DFT results

crystal & symmetry & method & formation energy [eV/atom] \\
\hline
K2RuClBr5 & I4mm, tetragonal & PET-OMat-S (machine-learned potential) & -1.14 \\